When the reaction Si-F + NH3 → Si-NH2 + HF of one molecule with one Si-F bond in fluorosilicate glass (SiOF) with 7% F (modelled as Si36F8O68) (at one 1.58 Å bond picked for a low transition state, with the attacked Si bonded to F at 1.58, O at 1.60, O at 1.61 and O at 1.62 Å, and the leaving F to Si at 1.58 Å, the 1st of 2 such) is calculated with PBE0-D3(BJ) on r2SCAN+rVV10 geometries (remark: the same calculation in r2SCAN+rVV10 missed its lab check on reaction energies; the glass is a bond-switching model), the energy change on reaction (starting from the free gas and the empty glass, by-product lost to the gas phase, negative if energetically favoured) is 0.60 eV.
We ran r2SCAN on a Ga atom (bonded to 4 O; 2.56 Å from the defect) at interstitial H (charge +1; as a hydroxyl; nearest metals Ga at 2.3 Å, Zn at 2.4 Å, Zn at 2.5 Å, Ga at 2.6 Å and Zn at 3.2 Å) in amorphous InGaZnO4 (cooled at 3 K/ps) (remark: not checked against measurements; a learned potential made the glass; without the cell's charged background, about 0.2 eV higher per unit of positive charge; with the core hole its sign may differ) and found that its initial-state Ga 1s core-level binding energy shift relative to the Ga average in the defect-free film is 0.21 eV and its initial-state Ga 1s core-level binding energy shift relative to the same atom in the defect-free structure is 0.07 eV.
When atomic C adsorbed on Co(0001) is calculated with RPBE//rev-vdW-DF2 (remark: the same calculation in rev-vdW-DF2 missed its lab check), the E_form using CH4 gas and H2 gas as references is 2.35 eV.
When a Si atom (bonded to 2 H and I, and to N of the surface) of intact adsorbed SiH2I2 on amorphous Si3N4 surface with 4.3 NH2 and 4.3 NH groups per nm² (coverage 0.86 per nm²) is calculated with PBEsol ΔSCF on r2SCAN+rVV10 geometries (remark: its lab check passed, but had no case like this; one small patch, and a learned potential made the glass; the surface is metastable, as it has a lower form; partly dissociated, with a bond stretched by over 18%), the Si 2p3/2 XPS binding energy referred to the vacuum level of the surface before adsorption and calibrated to a single measured peak is 105.07 eV and the Si 2p3/2 BE shift from the substrate signal is -0.03 eV.